Calculated properties

Q: What does r2SCAN on r2SCAN+rVV10 geometries give for a C atom (bonded to 2 H, C and Al; C-C 1.54 Å, C-Al 1.97 Å; one of 2 alike) of intact adsorbed AlEt3 on Si3N4(0001) (β phase, OH: 6.0 nm⁻², NH: 6.0 nm⁻²) (at a coverage of 0.67/nm²) (remark: the surface is metastable, as it has a lower form)?
A: The ground-state Bader charge of C is -0.62 e, the q_Bader(C) with the core hole (hole charge included) is -1.30 e, the increase in the adsorbate's Bader electron population with the core hole (an overestimate of the charge transfer) is 0.07 and the range of initial-state C 1s core-level shifts among like atoms (max − min) is 0.18 eV.